Computed values

## triclinic BaMnGe2Cl8 (P-1, triclinic)
r2SCAN+U+rVV10 results
electron effective mass m_e* at 6° from a: 0.34 m_0
electron effective mass at 6° from the normal to the ac plane: 2.3 m_0
m_e* (5° from [001]): 9.9 m_0

## MnNbS4 (P2/m)
r2SCAN+rVV10 results
saturation magnetic polarisation J_s: 0.37 T
spin polarisation at the Fermi level: 35 %